With ωB97M-V//ωB97X-D3(BJ), we obtain for the gas-phase dissociative ionization e⁻ + Si(SiCl3)Cl → SiCl⁺ + SiCl3 + 2 e⁻ (remark: not checked against measurements) a thermodynamic threshold (T = 0 K) of 9.73 eV.